According to WC+SOC, TiWCoAl5 in P4/mmm has a density of states within about 0.2 eV of the Fermi energy of 0.719 states/eV per atom. At the DFT-PBE level, ordered Mg$_{0.75}$Cd$_{0.125}$Zn$_{0.125}$O in P4/mmm (-1% uniaxial deformation along [001]) shows an average electron effective mass of 0.27 mₑ.